{"compound": "melt-quenched amorphous InGaZnO₄ (quench rate 3 K/ps)", "system": "O atom (bonded to 3 In and 1 Ga at 1.84 to 2.19 Å), defect-free, melt-quenched sample 3", "method": "HSE06 on r2SCAN geometries", "remark": "such values missed their lab check; a learned potential made the glass", "¹⁷O QCC (C_Q) [MHz]": 1.99}